Calculations on a neutral Te-on-Se antisite defect (Te_Se) (site 2 of 4) in a sheet of PtHf2Se4Te2 (supercell size: 27 atoms, reference: pure elements) with DFT (LDA) (remark: doubtful: it includes the strain energy of another functional's geometry) yield a ΔEf of 0.65 eV. Calculations on orthorhombic Al3Ni3Co [Imm2, No. 44] with EAM (force field) (remark: doubtful: it relaxed to a cell whose proportions differ from the given one's by over 8%) yield a lowest optical phonon frequency at Γ (imaginary shown as negative) of 58.93 cm^-1. With r²SCAN+D3(BJ), we obtain for a Ga-on-vanadium substitution (Ga_V) in hexagonal VMoSe2Te2 [P-6m2, No. 187] (substituted fraction x = 1/4) a lattice parameter along the a axis of 3.501 Å, a c lattice constant of 12.91 Å, an average distance from the dopant site to its 6 nearest neighbors of 2.610 Å and a per-atom volume change ΔV/V0 of 0.070 %. With HSEsol+SOC, we obtain for hexagonal Cd3Zn3Ba5 [P-6m2, No. 187] a N(E) within ~0.4 eV of EF of 0.767 states/eV per atom. Calculations on the (11-20) surface of BaIr [R-3m] (8.7 Å film) with HSEsol yield a total magnetic moment per atom of 0.26 μB per atom. Calculations on orthorhombic FeSbO4 [Cmmm, No. 65] with hybrid DFT (HSE06) yield a cell volume per atom of 11.1 Å3/atom. With DFT-PBEsol, we obtain for the (001) monoclinic KICl2 surface [C2/c, No. 15] (film thickness 8.7 Å) an electron affinity χ of 3.93 eV. Calculations on the (100) orthorhombic Mn2CrSrF8 surface [Cmmm, No. 65] (film thickness 10.5 Å) with r²SCAN+rVV10 (remark: not the ground state) yield an ionization energy of 3.98 eV. With DFT-PBEsol, we obtain for monoclinic HgTl2Br4 [C2/m, No. 12] an electron effective mass of 0.50 m0. With DFT-PBEsol, we obtain for the (10-10) hexagonal Al3AgTa2 surface [P6_3/mmc, No. 194] (film thickness 4.5 Å) a work function of 4.48 eV. Calculations on the (110) tetragonal InNbHf surface [I4mm, No. 107] (film thickness 7.5 Å) with DFT (r2SCAN) yield an average nearest-neighbor distance ⟨dNN⟩ of 2.921 Å, a z_max − z_min of the slab's atomic positions of 5.674 Å and a shortest interatomic distance of 2.882 Å. Calculations on a neutral Si vacancy (V_Si) in tetragonal ordered Pt2Ge0.5Si0.5 [P4/mmm, No. 123] (supercell size: 24 atoms, reference: pure elements) with PET-MAD-S 1.6 (machine-learned potential) yield a ΔEf of 3.20 eV. Calculations on Ca3Hf2TiIr3Ga3 [Imm2] with PET-OMat-S+D3(BJ) (machine-learned potential) yield a bulk modulus B0 of 129 GPa. With PBEsol+DMFT, we obtain for hexagonal AuNb4SiC2 [P-6m2, No. 187] a long-time d-shell moment in the paramagnet (maximum over sites) of 0.083 μB and an instantaneous d-shell moment (maximum over sites) of 1.694 μB. With DFT (r2SCAN), we obtain for a Se-on-Cl substitution (Se_Cl) in tetragonal InAgCs2Cl6 [I4/mmm, No. 139] (substituted fraction x = 1/18) an energy of substitution of 2.89 eV. With DFT (r2SCAN), we obtain for a neutral Ru vacancy (V_Ru) (site 1 of 3) in tetragonal Ru6NbTa2Ti3 [I4mm, No. 107] (supercell size: 24 atoms, reference: pure elements) a ΔEf of 1.81 eV. With WC, we obtain for a neutral Pb vacancy (V_Pb) in cubic NbPbO3 [Pm-3m, No. 221] (supercell of 40 atoms) a N(E) within ~0.4 eV of EF of 0.310 states/eV per atom. With DFT (r2SCAN), we obtain for a Si-on-Al substitution (Si_Al) in tetragonal Al2GaInN4 [I-42m, No. 121] (substituted fraction x = 1/8) a lattice parameter along the a axis of 4.559 Å, a c lattice constant of 9.083 Å, an average distance from the dopant site to its 4 nearest neighbors of 1.795 Å and a per-atom volume change ΔV/V0 of 0.027 %. Calculations on cubic Ni4IrNb [F-43m, No. 216] with DFT-PBEsol yield a lattice parameter along the a axis of 6.576 Å. Calculations on the (110) orthorhombic Nb8Ge surface [Fmmm, No. 69] (film thickness 8.3 Å) with hybrid DFT (HSE06) yield a computed VBM–CBM gap of 0.00 eV. With DFT-PBEsol, we obtain for a Rh-on-Pt substitution (Rh_Pt) in hexagonal Sn3Pt2 [P6_3/mmc, No. 194] (x_Rh = 8.33%) (remark: doubtful) a N(E) within ~0.4 eV of EF of 0.307 states/eV per atom. Calculations on orthorhombic Al3Co3Nb2TaLi3 [Imm2, No. 44] with PET-OMat-S+D3(BJ) (machine-learned potential) yield a bulk modulus B0 of 156 GPa. Calculations on orthorhombic TiZrAs2Te2 [Imm2, No. 44] with DFT-PBEsol yield a N(E) within ~0.4 eV of EF of 0.214 states/eV per atom. With DFT (r2SCAN), we obtain for an Al-on-Mn substitution (Al_Mn) (8-fold site) in rhombohedral Mn2La3Sb3O14 [R-3m, No. 166] (substituted fraction x = 1/4) a lattice parameter along the a axis of 7.583 Å, a c lattice constant of 17.73 Å, an average distance from the dopant site to its 2 nearest neighbors of 1.731 Å and a per-atom volume change ΔV/V0 of 0.209 %.